First-principles data

- the insertion of Al(GeH3) into ClH2Si-Cl: CCSD(T) at the basis limit binding energy of the complex 14.25 kJ/mol, insertion barrier 19.04 kJ/mol, reaction energy -183.06 kJ/mol
- the insertion of Al(CH3) into H3Si-Cl: OrbMol (a learned potential, on PBE0 structures) binding energy of the complex 12.03 kJ/mol, insertion barrier 33.16 kJ/mol, reaction energy -181.59 kJ/mol
- SiHCl + H3Si–NH2 insertion reaction: CCSD(T) at the basis limit binding energy of the complex 86.44 kJ/mol, insertion barrier -20.66 kJ/mol, reaction energy -201.64 kJ/mol
- SiH(NH2) + H3Si–PH2 insertion reaction: ωB97M-V (PySCF, def2-TZVPD) binding energy of the complex 14.30 kJ/mol, insertion barrier 53.39 kJ/mol, reaction energy -142.02 kJ/mol
- SnH(SiH3) + H3Sn–NH2 insertion reaction: ωB97M-V (Psi4, def2-TZVPD) binding energy of the complex 104.33 kJ/mol, insertion barrier -38.45 kJ/mol, reaction energy -135.80 kJ/mol
- AlF + H3Ge–OSiH3 insertion reaction: OrbMol (a learned potential, on PBE0 structures) binding energy of the complex 30.66 kJ/mol, insertion barrier 15.98 kJ/mol, reaction energy -187.38 kJ/mol
- AlCl + H3Si–PH2 insertion reaction: ωB97M-V (Psi4, def2-TZVPD) binding energy of the complex 12.90 kJ/mol, reaction energy -78.37 kJ/mol
- GaH + H3Si–SH insertion reaction: OrbMol (a learned potential, on PBE0 structures) binding energy of the complex -0.63 kJ/mol, insertion barrier 66.05 kJ/mol, reaction energy -110.40 kJ/mol
- Si(OH)(NH2) + H3Ge–NH2 insertion reaction: CCSD(T) at the basis limit binding energy of the complex 28.73 kJ/mol, insertion barrier 25.24 kJ/mol, reaction energy -207.02 kJ/mol
- AlH + H3Ge–OH insertion reaction: CCSD(T) (Psi4, jul-cc-pV(D+d)Z) binding energy of the complex 45.68 kJ/mol, insertion barrier -12.69 kJ/mol, reaction energy -235.09 kJ/mol
- the insertion of SiH(NH2) into H3Si-NH2: OrbMol (a learned potential, on PBE0 structures) binding energy of the complex 34.80 kJ/mol, insertion barrier 13.96 kJ/mol, reaction energy -152.45 kJ/mol
- AlH + H3Si–NH2 insertion reaction: OrbMol (a learned potential, on PBE0 structures) binding energy of the complex 8.25 kJ/mol, insertion barrier 52.30 kJ/mol, reaction energy -151.28 kJ/mol